Task: estimate the MACE-MPA-0 (machine-learned potential) result for an iron substitutional on nickel in Rh-Ni compound Rh7Ni2 in P-31m (1-in-6 replacement).
Answer: ΔE_sub -0.37 eV

Q: What does r²SCAN give for the (110) surface of TiRu2Al in P4/mmm (6.4 Å film)?
A: The work function Φ is 4.63 eV.

Q: What does SevenNet-0+D3(BJ) (machine-learned potential) give for ordered YSe1.5S0.5 in P1?
A: The θ_D^el is 223.1 K.

Task: estimate the HSE06 result for the Ni-Mn-Fe compound Ni4Mn3Fe in I4/mmm (remark: doubtful: it includes the strain energy of another functional's geometry).
Answer: formation energy referenced to the P4/mmm phases of NiFe and NiMn 76.36 meV per atom